Si, Cᵢ-Al_Si associate, net magnetization 1 μB (q = 0), 0 μB (q = -1), metastable geometry for q = 0
functional: r²SCAN
remark: such values missed their lab check
FWHM at 0 K of the luminescence from electron capture by a centre of charge 0: 0.12 eV
free-to-bound emission linewidth at 0 K (hole capture in charge state -1): 0.12 eV

α-CaF₂, Ba_Ca defect, growth conditions chosen to minimise the dopant's formation energy, chemical potentials of -10.36 eV (Ba) and -10.54 eV (Ca) referenced to the elements
functional: r²SCAN with HSE06 band edges
remark: the defect may not keep this charge in a larger cell; not checked against measurements
charge-state -2 formation energy (EF at the VB maximum): 19.93 eV

TiSi₂ deposition via Ti(C₆H₆)₂(g) + 2 SiHCl₃(g) + 20 H₂(g) → TiSi₂(s) + 12 CH₄(g) + 6 HCl(g)
functional: RPBE//rev-vdW-DF2
remark: this method missed its lab check, putting depositions too far uphill
ΔE_elec of reaction: -11.73 eV
Gibbs reaction energy at 200 °C, all gases at 1 bar each: -7.00 eV
Gibbs reaction energy at 300 °C, all gases at 1 bar each: -6.58 eV
Gibbs reaction energy at 400 °C, all gases at 1 bar each: -6.11 eV

bare Ir(111), band of the Al-Cl stretch of Cl bonded to Al and Ir (one mode per cell) at the reacting site after the step AlCl3 → AlCl2* + Cl*, 1.0 nm² cell
functional: r²SCAN+rVV10
remark: the product may have lower forms
bond length averaged over the stretching bonds: 2.230 Å
Cartesian harmonic force constant k coupling the two atoms along their bond: 6.9 eV/Å²
relative contribution of the named vibration to the band: 79 %

a single Hf adatom on Re(0001)
functional: r²SCAN+rVV10
remark: this method missed its lab check on metal adatoms
energy change on adsorbing an isolated atom on the surface (negative if bound): -6.878 eV

hydroxylated wurtzite ZnO(0001), with 5.6 bridging OH per nm², O atom (in C3H7O; bonded to C, and to Zn of the surface; accepting 2 H bonds from O) of reacted iPrOH (split into C3H7O (on Zn) and H (on O)), coverage 0.92 per nm²
functional: r²SCAN+rVV10
remark: the slab has an unscreened polarization field; other products may be lower
O–C bond length: 1.41 Å
O–Zn bond length to the surface: 1.96 Å
shortest H···acceptor distance among hydrogen bonds accepted from O: 1.53 Å
vertical offset Δz from the highest non-H atom of the pre-adsorption surface: 0.7 Å

zinc-blende GaSb (space group F-43m), Si on Sb's site next to a vacancy of Sb, charge 0
functional: r²SCAN
remark: such values missed their lab check, which had only other elements; one k-point can split like atoms by about 0.3 eV
ΔEB(Sb 3d) relative to the perfect crystal (initial state, mean of 2 atoms 5.7 Å from the defect centre): -0.07 eV
initial-state Ga 2p BE shift vs. pristine bulk (one atom, 6.4 Å from defect center): -0.17 eV
initial-state Sb 3d BE shift vs. pristine bulk (one atom, 6.4 Å from defect center): -0.07 eV
initial-state Sb 3d BE shift vs. pristine bulk (one atom, 6.5 Å from defect center): -0.08 eV

Si dangling bond back-bonded to three O atoms near the interface of SiO₂ on Si₀.₇₅Ge₀.₂₅(001) strained to Si, 3.6 Å into the amorphous SiO2 from interface 2, total charge 0, reaction: Si-H + H2S → Si-SH + H2
functional: HSE06
remark: one path at one site in one model; not checked against measurements
energy of the initial state with respect to a lone neutral passivated site and a free H₂S molecule: 0.30 eV
energy of the transition state with respect to a lone neutral passivated site and a free H₂S molecule: 2.08 eV

amorphous In-Ga-O with In:Ga = 3:1, O atom (neighbours In at 2.11 Å (which has 5 O), In at 2.23 Å (5 O), In at 2.25 Å (6 O), In at 2.30 Å (6 O); 3.38 Å from the defect) at an O vacancy holding one H (charge +1; as H on metal; the missing O was bonded to 4 In; nearest metals In at 2.2 Å, In at 2.3 Å, In at 2.3 Å, In at 2.4 Å and In at 3.6 Å)
functional: r²SCAN
remark: such values missed their lab check; a learned potential made the glass
C_Q(¹⁷O): -2.11 MHz
EFG tensor asymmetry: 0.57

monoclinic HfO₂ (space group P2₁/c), Ta_Hf-S_O associate, q = +1, 3-fold coordinated O site, host O–Hf bond lengths 2.04–2.14 Å
functional: r²SCAN
remark: such values missed their lab check
initial-state ΔBE(O 1s) w.r.t. perfect crystal (one atom at r = 2.2 Å from defect center, 3rd highest value of 3 site types at this r): 0.23 eV
initial-state O 1s core-level binding energy shift relative to the pristine crystal for an atom 2.2 Å from the defect center (2nd highest value among 3 inequivalent site types at that distance): 0.42 eV
O 1s binding energy shift from the defect-free crystal in the initial-state approximation, for one atom 2.2 Å from the defect centre (highest value of 3 site types at this distance): 0.83 eV
initial-state O 1s BE shift vs. pristine bulk (one atom, 2.3 Å from defect center): 0.38 eV
initial-state O 1s BE shift vs. pristine bulk (one atom, 2.9 Å from defect center): 0.72 eV
initial-state O 1s BE shift vs. pristine bulk (one atom, 3.1 Å from defect center): 0.74 eV

amorphous CaMgSi2O6, one Ar atom, at one cell's bottleneck, in a ring of 1 Ca, 2 Mg, 3 Si and 6 O atoms, centred 1.12 Å from the nearest atom of the undisturbed glass, closest contact Ar to O 2.60 Å
functional: transition-state theory on r²SCAN+rVV10
remark: not checked against measurements; a learned potential made the glass; bonds of the glass change; uncertain by an order of magnitude or more; a real film may be far more permeable
log_10 of the 25 °C dilute-gas permeability through that cell, expressed in mol s⁻¹ m⁻¹ Pa⁻¹: -49.4
log_10 of the 200 °C dilute-gas permeability through that cell, expressed in mol s⁻¹ m⁻¹ Pa⁻¹: -36.4
log_10 of the 400 °C dilute-gas permeability through that cell, expressed in mol s⁻¹ m⁻¹ Pa⁻¹: -29.8
log_10 of the 900 °C dilute-gas permeability through that cell, expressed in mol s⁻¹ m⁻¹ Pa⁻¹: -23.1

amorphous In-Ga-Zn-O (In:Ga:Zn = 3:2:1), Ga atom (bonded to 4 O; 2.77 Å from the defect) at an O vacancy holding two H (charge +2; as one H on metal and a hydroxyl; the missing O was bonded to 2 In and 1 Ga; nearest metals In at 2.0 Å, In at 2.1 Å, Ga at 2.8 Å, Ga at 3.0 Å and Ga at 3.4 Å)
functional: HSE06 on r²SCAN geometries
remark: such values missed their lab check; a learned potential made the glass
⁷¹Ga quadrupole coupling C_Q (eQV_zz/h): 23.3 MHz

wurtzite Ga₀.₆₇Sc₀.₃₃N(0001) capacitor with short-circuited W(110) electrodes, 8 cation planes thick, ordered alloy with zigzag chains of the rarer cation, bcc W strained to fit the film, single domain, planes counted from the interface that the polarization points away from
functional: r²SCAN+rVV10
remark: not checked against measurements; an interface reacted
out-of-plane polar cation–anion displacement in cation layer 7: 0.60 Å
out-of-plane polar cation–anion displacement in cation layer 8: 0.64 Å

amorphous Ga-Zn-O with Ga:Zn = 1:1, Ga atom (bonded to 4 O; 3.34 Å from the defect) at an O vacancy (charge +2; the missing O was bonded to 2 Ga and 1 Zn; nearest metals Ga at 2.0 Å, Ga at 2.1 Å, Zn at 2.5 Å, Ga at 3.3 Å and Ga at 3.4 Å)
functional: LAK on r²SCAN geometries
remark: such values missed their lab check; a learned potential made the glass
⁷¹Ga quadrupole coupling C_Q (eQV_zz/h): 17.1 MHz

the gas-phase dissociation Pt(MeCp)HMe2⁺ (rearranged) → Pt(MeCp)HMe⁺ + CH3
functional: ωB97M-V//ωB97X-D3(BJ)
remark: not checked against measurements
E_diss at 0 K: 2.16 eV

HCOOH on Cp-precovered Rh(111) (1.3 Cp/nm²), A = 1.57 nm²
functional: optB88-vdW//rev-vdW-DF2
remark: the same calculation in rev-vdW-DF2 missed its lab check on clean surfaces
binding energy to the surface (negative if bound): -0.73 eV

substitutional carbon (C_O) with additional fluorine near the a-HfO₂/a-InGaZnO₄ heterointerface, distance from interface 1 into the amorphous InGaZnO₄: 3.1 Å
functional: HSE06
remark: one site in one model; one charge is only metastable; includes a wider rearrangement of the stack; an unsure charge correction; this method missed its lab check
E(+5/+3) − EV, with EV of amorphous InGaZnO₄: 3.87 eV

Ni₃Sn₄ intermetallic (space group C2/m), Ni3Sn4-type structure, axes b < c < a, β = 105°, in shear on (100) along [010], other stresses relaxed
functional: PBEsol
τ_true(γ = 1.4%): 0.77 GPa
τ_true(γ = 3.5%): 1.93 GPa
τ_true(γ = 7%): 3.81 GPa
τ_true(γ = 10.5%): 5.51 GPa
τ_true(γ = 14%): 7.01 GPa
τ_true(γ = 17.5%): 8.27 GPa

baddeleyite (O₂Zr), Ta_Zr-Al_Zr associate, net charge 0 e
functional: r²SCAN
remark: such values missed their lab check
initial-state O 1s BE shift vs. pristine bulk (one atom, 1.0 Å from defect center): 0.08 eV
initial-state O 1s BE shift vs. pristine bulk (one atom, 1.7 Å from defect center): -0.22 eV
initial-state O 1s BE shift vs. pristine bulk (one atom, 2.4 Å from defect center): -0.29 eV
initial-state O 1s BE shift vs. pristine bulk (one atom, 2.5 Å from defect center): 0.46 eV
initial-state O 1s BE shift vs. pristine bulk (one atom, 2.7 Å from defect center): -0.33 eV
initial-state O 1s BE shift vs. pristine bulk (one atom, 2.9 Å from defect center): -0.04 eV

aqueous-phase reaction of HF with Si(SiH₃)(OH)₂-SiH₃ (Si cluster model) that breaks the Si-Si bond, 4 extra explicit H2O, [etchant] = 1 M, associative pathway
functional: r²SCAN-D4/SMD//B3LYP-D4
remark: this method missed its lab check
Gibbs free energy barrier at 25 °C (largest rise from the reactants or any preceding minimum): 66.5 kJ/mol
log10(k_Eyring/s⁻¹) per bond at 25 °C with 1 mol/L etchant: 1.1

the aqueous cleavage of the Si-N bond of Si(NHSiH3)2(NH2)-NHSiH3 (a cluster model of silicon nitride) by two HF, 3 further explicit waters, etchant at 1 mol/L, its parts already together, associative path
functional: ωB97M-V/C-PCM//B3LYP-D4
remark: this method missed its lab check; ωB97M-V's Si-N barriers are far below those from measured etch rates
Gibbs free energy barrier at 25 °C (largest rise from the reactants or any preceding minimum): 34.9 kJ/mol
lg(k/s⁻¹) per bond from Eyring theory at 25 °C and c(preassociated etchant) = 1 mol/L: 6.7

Hf on Si's site near the interface of monoclinic HfO2(001) on amorphous SiO2, 0.9 Å into the amorphous SiO2 from interface 2, at a site bonded to 4 O
functional: r²SCAN
remark: one site in one model; shallow levels aren't counted
stable charge across the gap of monoclinic HfO2: 0.00 e

amorphous In-Ga-Zn-O (In:Ga:Zn = 3:1:1), O atom (bonded to 1 In, 1 Ga and 1 Zn; 1.82 Å from the defect) at interstitial H (charge +1; as a hydroxyl; nearest metals In at 2.4 Å, Zn at 2.6 Å, In at 2.6 Å, In at 2.9 Å and Ga at 3.0 Å)
functional: LAK on r²SCAN geometries
remark: such values missed their lab check; a learned potential made the glass
C_Q(¹⁷O): 3.81 MHz

Ga₂O₃ with an amorphous structure, O atom (bonded to 3 Ga; 3.62 Å from the defect) at an O vacancy holding one H (charge +1; as H on metal; the missing O was bonded to 3 Ga; nearest metals Ga at 1.9 Å, Ga at 2.1 Å, Ga at 2.1 Å, Ga at 3.0 Å and Ga at 3.2 Å)
functional: LAK on r²SCAN geometries
remark: such values missed their lab check; a learned potential made the glass
C_Q(¹⁷O): 4.64 MHz

tetragonal SrTiO3 (space group I4/mcm), Ir on Ti's site, charge 0, spin 1/2, about C1 symmetry, nucleus: Ti with 6 O at 1.88 to 2.03 Å, 3.91 Å from the atom with the most spin, mean of 2 alike
functional: HSE06
remark: not checked against measurements; some of the distortion may be the host's own
nuclear quadrupole coupling constant CQ of ⁴⁷Ti: -6.18 MHz
asymmetry parameter of the electric-field-gradient (EFG) tensor: 0.67

Ta(CH₂)(CH₃)₂Cl₂ + H₂O abstraction channel of the gas-phase Ta(CH₃)₃Cl₂ + OH reaction
functional: r²SCAN-D4//ωB97X-D3(BJ)
remark: the same calculation in ωB97M-V missed its lab check on activation energies
enthalpy of the doublet transition state relative to the separated reactants at 298 K: -56.8 kJ/mol

tetragonal (P42/nmc) HfO2 with Y on 6.25% of the cation sites and compensating vacancies on 1.56% of the O sites, clamped to the polar phase's (111) plane at +1% biaxial strain, in its own lowest orientation, one quasi-random Hf30Y2O63 cell
functional: HSE06 on r²SCAN+rVV10 geometries
remark: not checked against measurements; the tetragonal cell is distorted, and is tetragonal only on average
shift of the highest occupied level from its position in the polar Pca2_1 film, using anion alignment: -0.03 eV
ΔE_CBM vs polar Pca21 film (anion alignment): 1.05 eV

beta-N₄Si₃, Agᵢ defect, charge 0, spin 1/2, about C3h symmetry, nucleus: Si with 4 N at 1.73 to 1.74 Å, 6.05 Å from the atom with the most spin, mean of 6 alike
functional: HSE06
remark: the isotropic part lacks core polarization
eigenvalue of A(²⁹Si) closest to zero: -2.09 MHz
²⁹Si principal hyperfine coupling constant (intermediate in magnitude): -2.12 MHz
²⁹Si HF tensor principal value Aii (largest in magnitude): -2.25 MHz

γ-InSe, Liᵢ defect
functional: r²SCAN+rVV10
Bader charge on Li for defect charge state q = +1: 0.90 e

indium aluminum phosphide InAlP₂ (space group P-4m2), Wᵢ defect
functional: r²SCAN with HSE06 band edges
remark: a lower state may be missing
zero-phonon line for hole capture in charge state 0: 1.24 eV
lattice reorganization energy λ (h⁺ capture, initial q = 0): 0.17 eV
⟨ħω⟩ (h⁺ capture, initial q = 0): 29 meV
lower-bound Huang-Rhys factor for capture of a hole by the defect with charge 0: 6.0
classical activation energy for non-radiative capture of a hole by the defect with charge 0: 1.65 eV
free-to-bound emission linewidth at 300 K (hole capture in charge state 0): 0.23 eV

α-cristobalite SiO₂(101) with single silanols (one OH per surface Si) at 4.9 per nm², reaction O-Hf(C5H5)(NMe2)2* + N2H4 → O-Hf(C5H5)(NMe2)(NHNH2)* + HNMe2 (co-reactant's ligand exchange; following O-H* + HfCp(NMe2)3 → O-Hf(C5H5)(NMe2)2* + HNMe2; the grafted Hf is bonded to one O of the surface), surface supercell of 1.63 nm²
functional: r²SCAN+rVV10
product-state bond length of the newly formed Hf–N bond: 2.07 Å
product-state bond length of the newly formed H–O bond: 1.00 Å

a Si dangling bond (backed by three Si) near the interface of SiO2 on Si(001) (model 3), 0.8 Å into the Si from interface 2, total charge 0, reaction: Si• + H2O → Si-OH + H
functional: LC-ωPBE
remark: one path at one site in one model; the bonds that change differ from those named; the released atom ends up bonded, not free; the reactants have a lower arrangement; not checked against measurements
Ea (forward): 0.90 eV